At the rev-vdW-DF2 level, cyclic CH2CH2CHCHCH adsorbed on the Ir(100) surface shows a shortest C–Ir bond length between adsorbate and surface of 2.12 Å, a shortest H–Ir bond length between adsorbate and surface of 1.88 Å, a r_max(C–C), adsorbate-internal bonds of 1.53 Å and an intra-adsorbate C–H bond length of 1.17 Å.